DFT results

formula, symmetry, functional, result
MgCrF5, No. 15, hybrid DFT (HSE06), calculated E_gap 4.78 eV
MoZrCN, No. 99, DFT (r2SCAN), E_form -0.77 eV per atom